First-principles data

Calculations on ordered SiSe0.5S0.5 (P1) with RPA@r2SCAN yield an E_mix (ref. SiSe and SiS, both Cmc21) of 9.841 meV atom⁻¹.